Computed values

* orthorhombic Sc$_{2}$Te$_{3}$ [No. 70], Al substitutional on Sc, 16g site at (0.12, 0.12, 0.04), under growth conditions most favorable to the defect: r²SCAN+rVV10 with HSE06 band edges formation energy E$_{f}$ of the defect with charge 0 for a Fermi level at the top of the valence band 0.51 eV